Calculated properties

compound  case  functional  remark  binding energy to the surface (negative if bound) [eV]
MoO2Cl2 adsorbed on Si-terminated Mo3Si(110) precovered with 8.9 Si per nm²  1.35 nm² cell  RPBE//rev-vdW-DF2  the same calculation in rev-vdW-DF2 missed its lab check on clean surfaces; an adsorbed state may be short-lived  -1.01